Simulation summary

compound & space group & method & remark & result \\
\hline
BiInS2 & R-3m & r2SCAN+rVV10 & has imaginary modes & most negative vibrational frequency of the lattice -49 cm⁻¹; maximum phonon wavenumber 342 cm⁻¹ \\
CsSr2Nb3O10 & P4/mmm & DFT-r2SCAN & has imaginary modes & most negative vibrational frequency of the lattice -172 cm⁻¹; maximum phonon wavenumber 944 cm⁻¹ \\
BaSnNb2O8 & C2/m & DFT-r2SCAN & has imaginary modes & most negative vibrational frequency of the lattice -43 cm⁻¹; maximum phonon wavenumber 943 cm⁻¹; highest longitudinal-optic mode frequency at the Brillouin zone centre 943 cm⁻¹ \\
C16H10CoN12 & C2/m & r2SCAN+rVV10 & has imaginary modes & most negative vibrational frequency of the lattice -157 cm⁻¹; maximum phonon wavenumber 3301 cm⁻¹; highest longitudinal-optic mode frequency at the Brillouin zone centre 3301 cm⁻¹ \\
calcium pyrotantalate & Cmc21 & DFT-r2SCAN & has imaginary modes & most negative vibrational frequency of the lattice -123 cm⁻¹; maximum phonon wavenumber 938 cm⁻¹; highest longitudinal-optic mode frequency at the Brillouin zone centre 883 cm⁻¹ \\
cesium sulfide & P63/mmc & r2SCAN+rVV10 & has imaginary modes & most negative vibrational frequency of the lattice -29 cm⁻¹; maximum phonon wavenumber 216 cm⁻¹; highest longitudinal-optic mode frequency at the Brillouin zone centre 216 cm⁻¹ \\
SbAsS3 & Pnma & r2SCAN+rVV10 & has imaginary modes & most negative vibrational frequency of the lattice -58 cm⁻¹; maximum phonon wavenumber 386 cm⁻¹; highest longitudinal-optic mode frequency at the Brillouin zone centre 386 cm⁻¹ \\
lithium tantalate & R3m & DFT-r2SCAN & has imaginary modes & most negative vibrational frequency of the lattice -141 cm⁻¹; maximum phonon wavenumber 985 cm⁻¹; highest longitudinal-optic mode frequency at the Brillouin zone centre 902 cm⁻¹ \\
CaGa2TeO6 & C2/c & DFT-r2SCAN & has imaginary modes & most negative vibrational frequency of the lattice -64 cm⁻¹; maximum phonon wavenumber 797 cm⁻¹; highest longitudinal-optic mode frequency at the Brillouin zone centre 795 cm⁻¹ \\
KNiH9C2O10 & P-1 & r2SCAN+U & has imaginary modes & most negative vibrational frequency of the lattice -494 cm⁻¹; maximum phonon wavenumber 3571 cm⁻¹; highest longitudinal-optic mode frequency at the Brillouin zone centre 3571 cm⁻¹ \\
BaRu3O9 & P21/m & DFT-r2SCAN & has imaginary modes & most negative vibrational frequency of the lattice -16 cm⁻¹ \\
MgNiCo3O8 & R-3m & r2SCAN+U & has imaginary modes & most negative vibrational frequency of the lattice -113 cm⁻¹; maximum phonon wavenumber 673 cm⁻¹; highest longitudinal-optic mode frequency at the Brillouin zone centre 667 cm⁻¹ \\